DFT results

* a free-standing (-111) film of 3 cation layers cut from monoclinic (P21/c) HfO2, with 4 H2O taken up on each face per 44 Å² cell: r2SCAN+rVV10 (remark: the same calculation in HSE06 missed its lab check; some molecules are loosely bound and turn easily; sensitive to the arrangement of H; the k-mesh can miss a band edge) bulk-referenced ionization potential on the side with the higher vacuum level 5.47 eV, E_vac − E_VBM(bulk) on the side with the lower vacuum level 5.44 eV